Computed values

At the r2SCAN level, Mg$_{2}$AgGaS$_{4}$ [I$\bar{4}$2m, tetragonal] shows an onset of strong absorption (10 per μm) of 3.647 eV, a reflectance at 589 nm of 16.54 %, a refractive index at 589 nm of 2.371, an extinction coefficient at 589 nm of 0.000, a refractive index at 193 nm of 2.778 and an extinction coefficient at 193 nm of 1.260.

At the HSE06 level, a KFeMo$_{2}$O$_{8}$(10$\bar{1}$0) slab [P$\bar{3}$m1, trigonal] (14.8 Å thick film) shows a surface energy of 1.91 J/m2.

According to r²SCAN+rVV10, a KCrSeTe(11$\bar{2}$0) slab [R3m, rhombohedral] (7.9 Å thick film) has an ionization potential of 3.96 eV.

At the PBEsol level, BeZnTeS [Cm] shows a bulk modulus of 67 GPa.

At the optPBE-vdW level, a FeAs$_{4}$(001) slab [C2/m, monoclinic] (4.6 Å thick film) shows a work function of 4.79 eV.

At the r2SCAN level, V2Pt3 [I4/mmm] shows a density of states within about 0.2 eV of the Fermi level of 0.677 states/eV per atom.

At the PBEsol level, a Sc$_{2}$Ir$_{6}$B(111) slab [Fm$\bar{3}$m, cubic] (9.2 Å thick film) shows a surface energy of 2.71 J/m2.

At the PBEsol level, CoPt$_{6}$Ni$_{5}$ [P4/mmm, tetragonal] shows a lattice constant a of 3.787 Å and a lattice constant c of 10.77 Å.

At the r2SCAN level, substitutional Cu on the Rh site (next to 12 Rh) in YRh$_{7}$ [Fm$\bar{3}$m, cubic] (sublattice concentration 1/28) shows a substitution energy of 0.71 eV.

According to HSE06, Zn substituting for Au (site 2 of 2) in ScAuO3 [Cmmm] (1 in 6) has a calculated widest gap near the Fermi level of 0.918 eV, a calculated gap between filled and empty levels of 0.807 eV, a net spin moment of the cell of 1 μB and a largest spin moment on one atom of 0.189 μB.

According to PBEsol, PbCdSn$_{2}$Se$_{3}$S [Cm, monoclinic] (remark: doubtful: the gap is so narrow that the bands may be inverted) has an electron effective mass of 0.18 m_e.

According to PBEsol, La3B4 [Immm] has a bulk modulus of 59 GPa.

At the r2SCAN level, TiFe$_{2}$Al [Fm$\bar{3}$m, cubic] shows a magnetic moment of 0.24 μB/atom. Experimentally, TiFe2Al (phase not stated) has a saturation moment per atom of 0.0275 μB (4.2 K).

At the LDA level, Te substituting for I (site 2 of 3) in GeI2 [R-3m] (16.7% Te) (remark: doubtful) shows a net spin moment of the cell of 0.249 μB and a largest spin moment on one atom of 0.045 μB.

At the r2SCAN level, the neutral Ru vacancy in Ru$_{2}$PtAl$_{3}$ [Cmmm, orthorhombic] (24-atom simulation cell, with respect to the elemental phases) shows a formation energy of 2.19 eV.

At the PBEsol level, TiWB$_{2}$ [Pmc2$_{1}$, orthorhombic] shows a density of states within about 0.4 eV of the Fermi level of 0.215 states/eV per atom.

At the PBEsol level, a neutral Ge-on-Sc antisite in ScNbGe [I4/mmm] (30-atom cell) shows a density of states within about 0.4 eV of the Fermi level of 0.765 states/eV per atom.

According to SCAN+rVV10, a MoIr$_{2}$(001) slab [I4$_{1}$/amd, tetragonal] (11.5 Å thick film) (remark: doubtful: it includes the strain energy of another functional's geometry) has a surface energy of 3.91 J/m2.

At the MS0 level, substitutional Si on the As site (site 1 of 4) in In$_{5}$AlN$_{2}$As$_{4}$ [P3m1, trigonal] (sublattice concentration 1/12) (remark: doubtful: it includes the strain energy of another functional's geometry) shows a substitution energy of 1.57 eV.

According to BEEF-vdW, LaZn$_{3}$Si [I4mm, tetragonal] has a density of states within about 0.2 eV of the Fermi level of 0.286 states/eV per atom.

According to SOGGA, TiAlCu$_{6}$ [Pmm2, orthorhombic] has a density of states within about 0.4 eV of the Fermi level of 0.464 states/eV per atom.

According to HSEsol, a MgIr$_{4}$(110) slab [I4/m, tetragonal] (8.6 Å thick film) has a calculated band gap of 0.00 eV.

At the r²SCAN+SOC level, a MgY$_{2}$Se$_{3}$(001) slab [I4/mmm, tetragonal] (8.6 Å thick film) (remark: doubtful: it includes the strain energy of another functional's geometry) shows a surface energy of 0.89 J/m2.

According to PBEsol, Ag$_{5}$Zn$_{2}$Ga$_{4}$ [C2/m, monoclinic] (remark: without LO-TO splitting) has a highest zone-center phonon of 195 cm-1.

According to PBEsol, YInSe$_{3}$ [P2$_{1}$/m, monoclinic] has a bulk modulus of 25 GPa.

According to LDA, a RbMgBi(100) slab [P4/nmm, tetragonal] (9.9 Å thick film) has an ionization potential of 3.48 eV.

According to rev-vdW-DF2, TaPtS2Se2 [Cm] (remark: doubtful: it includes the strain energy of another functional's geometry) has a formation energy of -0.64 eV/atom.

According to rMS-RPBEl, Sr3Ga2As4 [C2/m] (remark: doubtful: it includes the strain energy of another functional's geometry) has a formation energy of -0.83 eV/atom.

According to HSE06, Zn$_{2}$GaNO$_{2}$ [Cmc2$_{1}$, orthorhombic] has a calculated band gap of 2.60 eV.

According to PBEsol, a TiVMoPt(110) slab [F$\bar{4}$3m, cubic] (4.3 Å thick film) has a work function of 4.48 eV.

At the SG4 level, an In$_{3}$Ga$_{4}$Ge$_{2}$(10$\bar{1}$0) slab [P$\bar{6}$2m, hexagonal] (18.8 Å thick film) shows a density of states within about 0.2 eV of the Fermi level of 0.425 states/eV per atom.

At the PET-OMAD-S (machine-learned potential) level, the (11-20) surface of Mg2Cd3Te5 [R3m] (6.9 Å film) shows a surface energy of 0.31 J/m2.